Simulation summary

an O vacancy with added F near the interface of amorphous Al2O3 on bixbyite In2O3(001) (0.0 Å into the bixbyite In2O3 from interface 1) was studied in HSE06 (remark: one site in one model; not checked against measurements), where its binding energy (positive if bound) relative to interstitial F 7.2 Å into the bixbyite In2O3 (Fermi level at the VBM of bixbyite In2O3) equals 4.32 eV.